Q: What does r²SCAN give for niobium monophosphide (#109)?
A: The ε″ (interband, 0.5 eV) is 38, the ε″ (interband, 0.75 eV) is 31, the ε″ (interband, 1 eV) is 32, the ε″ (interband, 1.25 eV) is 21, the ε″ (interband, 1.5 eV) is 20 and the ε″ (interband, 2 eV) is 22.

Q: What does r²SCAN give for K$_{4}$ZrO$_{4}$ (#2)?
A: The volume is 20.4 Å3/atom.

Q: What does HSE06 give for GaTiVO$_{6}$ (#102)?
A: The calculated E$_{g}$ is 2.41 eV.

Q: What does r2SCAN+rVV10 give for TlNdSe$_{2}$ (#166)?
A: The effective hole mass parallel to the ab plane is 0.38 m₀ and the c-axis hole effective mass is 0.19 m₀.

Task: estimate the r²SCAN result for HoTc$_{2}$ (#194).
Answer: CIELAB lightness L* 83, CIE a* 1, b* coordinate in CIELAB colour space 1 and CIELAB chroma C* 2

Q: What does r²SCAN give for La$_{8}$AuGe$_{5}$ (#82)?
A: The Fermi-level DOS including spin-orbit effects is 0.62 per eV per atom.

Q: What does r²SCAN give for La$_{2}$MgIr$_{3}$Sb$_{4}$ (#115)?
A: The mass per unit volume is 9.99 g/cm3.

Task: estimate the r2SCAN+rVV10 result for Cs$_{2}$MgHf$_{2}$Te$_{6}$ (#12).
Answer: minimum Hf–Te interatomic distance 2.89 Å, minimum Mg–Te interatomic distance 2.95 Å and minimum Cs–Te interatomic distance 3.75 Å

Q: What does r²SCAN give for HfTiP (#62)?
A: The μ_0M_s is 0.049 T and the spin polarization of the density of states at the Fermi level is -36 %.

Task: estimate the r²SCAN result for KTlSiF$_{6}$ (#149).
Answer: number of electrons in occupied 3p states per Si atom 0.6, mean energy of the filled silicon 3p states measured from the valence band edge -4.55 eV, number of electrons in occupied 2p states per F atom 5.7 and mean energy of the filled fluorine 2p states measured from the valence band edge -2.41 eV

Task: estimate the r²SCAN result for Y4Mg3Cu (P4/mmm).
Answer: C11 77.5 GPa, C12 34.2 GPa, C13 39.7 GPa, C33 56.9 GPa, C44 38.1 GPa and C66 36.9 GPa

Task: estimate the r2SCAN+rVV10 result for C16H10F6N2O2Pd (P-1).
Answer: mean Bader charge on nitrogen atoms -1.26 e, mean Bader charge on hydrogen atoms 0.10 e, mean Bader charge on palladium atoms 0.91 e, mean Bader charge on carbon atoms 0.44 e, mean Bader charge on oxygen atoms -1.14 e and mean Bader charge on fluorine atoms -0.68 e

Task: estimate the r2SCAN+rVV10 shifted to the HSE06 gap result for C$_{6}$H$_{17}$AsN$_{2}$O$_{5}$ (#2).
Answer: long-wavelength limit of the optical refractive index n$_{∞}$ 1.60, optical permittivity ε$_{opt}$ 2.56, n(589 nm) 1.61, optical birefringence (λ → ∞) 0.039, birefringence Δn at 589 nm 0.040 and V$_{d}$ 66

Task: estimate the HSE06 result for BaNiMo$_{2}$O$_{8}$ (#148).
Answer: calculated min. direct gap 4.98 eV

Task: estimate the r2SCAN+rVV10 result for C$_{10}$H$_{10}$OS (#2).
Answer: m*$_{h}$ (2° off [1−10]) 8.4 m₀, hole effective mass m$_{h}$* normal to the (001) plane 16 m₀ and m*$_{h}$ (7° off [110]) 41 m₀

Task: estimate the r²SCAN result for TlTe$_{2}$O$_{6}$ (#227).
Answer: avg. Bader vol. (Tl) 33.5 Å^3, avg. Bader vol. (Te) 9.5 Å^3 and avg. Bader vol. (O) 14.7 Å^3